formula; case; theory; remark; result
In-Ga-Zn oxide (amorphous, 4:1:1 metal atomic ratio); "In atom (neighbours O at 2.02, 2.03, 2.03 and 2.14 Å; nearest metal In at 3.35 Å; 3.93 Å from the defect) at an O vacancy holding one H (charge 0; as H on metal; the missing O was bonded to 3 In; nearest metals Ga at 2.0 Å, In at 2.3 Å, In at 2.3 Å, In at 2.6 Å and In at 3.7 Å)"; HSE06 on r²SCAN geometries; "not checked against measurements; a learned potential made the glass; the structure isn't a minimum in HSE06; it may ionize in a larger cell; this method's Ga and In couplings were 30 to 70% too small in two measured radicals; the isotropic part lacks core polarization; this form is never the stable one in HSE06"; "isotropic hyperfine interaction with the indium-115 nucleus 93.0 MHz; ¹¹⁵In hyperfine coupling tensor principal component (smallest in magnitude) 88.0 MHz; ¹¹⁵In A-tensor principal value (middle by absolute value) 88.0 MHz; largest-magnitude principal value of the ¹¹⁵In hyperfine tensor 104 MHz"
In-Ga-Zn oxide (amorphous, 2:3:1 metal atomic ratio); "Ga atom (bonded to 6 O; to 5 O without the defect; 2.05 Å from the defect) at an O vacancy (charge +2; the missing O was bonded to 1 In, 2 Ga and 1 Zn; nearest metals In at 2.0 Å, Ga at 2.0 Å, Zn at 2.2 Å, Ga at 2.4 Å and Ga at 3.4 Å)"; LAK on r²SCAN geometries; "such values missed their lab check; a learned potential made the glass; includes a lasting rearrangement of the glass"; gallium-71 quadrupolar coupling C_Q 10.8 MHz